Calculated properties

| Formula | System | Method | Remark | Result |
|---|---|---|---|---|
| hydroxylated wurtzite ZnO(0001), with 5.6 bridging OH per nm² | band of the antisymmetric Mo-O stretch of O bonded to Mo and Zn (one mode per cell) at the reacting site after the step O-H* + MoO2Cl2 → O-MoO2Cl* + HCl, 1.1 nm² cell | DFT (PBEsol) | not checked against measurements; the slab has an unscreened polarization field; the product may have lower forms; rough, from few k-points | infrared intensity (per cell, summed over both in-plane directions) 620 km/mol |
| bare W(110) | O atom (in C6H5CoO; bonded to C, and to W of the surface) of the adsorbed product of the step CoCp(CO)2 → Co(C5H5)(CO)* + CO*, coverage 0.88 per nm² | r2SCAN ΔSCF on r2SCAN+rVV10 geometries | not checked against measurements; the product may have lower forms | core-level O 1s binding-energy shift (relative to O bonded to C in gaseous CoCp(CO)2, after adding the adsorbate-free surface's work function) -3.46 eV; initial-state part of the O 1s shift (relative to O bonded to C in gaseous CoCp(CO)2, after adding the adsorbate-free surface's work function) -0.14 eV; final-state (screening) part of the O 1s shift (relative to O bonded to C in gaseous CoCp(CO)2, after adding the adsorbate-free surface's work function) -3.32 eV |
| Ru(0001) (clean surface) | reaction Hf(NMe2)4 → C8H23HfN4* + H* (by C-H scission; Hf(NMe2)4 = tetrakis(dimethylamido)hafnium) at a full inhibitor layer of trimethoxy(propyl)silane (bound by Si(nPr)(OMe)3 → SiC6H15O3* + ½ H2; 1.9 per nm²), less one molecule per cell,, 1.57 nm² supercell | r2SCAN+rVV10 | an unconfirmed saddle | reacting C-H distance at the transition state 1.48 Å; reacting H-Ru distance at the transition state 1.67 Å; reacting C-Ru distance at the transition state 2.24 Å |
| gas-phase ion-pair formation e⁻ + SiMe2(SiMe3) → SiMe2⁻ + SiMe3⁺ + e⁻ | - | ωB97M-V//ωB97X-D3(BJ) | not checked against measurements | thermochemical threshold energy at 0 K 7.99 eV |